Calculations on Ni5GaSe2 (I4/mmm) with MS0 yield a density of states within about 0.2 eV of the Fermi level of 0.479 states/eV per atom.
Calculations on Zn substituting for Ga in Ir7Ga (Fm-3m) (1 in 4) with DFT-PBEsol yield a density of states within about 0.4 eV of the Fermi level of 0.828 states/eV per atom.
Calculations on CdAt2 (C2/m) with rVV10 yield a shear modulus (Hill average) of 8.27 GPa, a Young's modulus (Hill average) of 21.86 GPa and a Poisson's ratio (Hill average) of 0.322.
Calculations on S substituting for O (site 1 of 9) in breyite (CaSiO3) (P-1) (1 in 36) with SevenNet-l3i5 (machine-learned potential) yield a substitution energy of 3.95 eV.
Calculations on a neutral native Sn interstitial in ordered SnS1.5Te0.5 (#156) (simulation box of 24 atoms) with DFT (LDA) yield a density of states within about 0.4 eV of the Fermi level of 0.325 states/eV per atom.
With DFT-PBEsol, we obtain for Mn incorporated on the Cu sublattice in LuCuAs2 (#129) (1 out of 8) (remark: doubtful) a substitution energy of 0.18 eV.
Calculations on the (110) surface of CaHf4Zn5 (P4/mmm) (9.4 Å film) with DFT (LDA) (remark: doubtful: it includes the strain energy of another functional's geometry) yield a surface energy of 1.90 J/m2.
With DFT-r2SCAN, we obtain for S incorporated on the Br sublattice (next to 1 Mn) in Rb2MnBr4 (#139) (1 out of 16) a lattice constant a of 5.316 Å, a lattice constant c of 16.84 Å, a mean distance from the doped site to its nearest neighbour of 2.189 Å and a change in volume per atom of -1.440 %.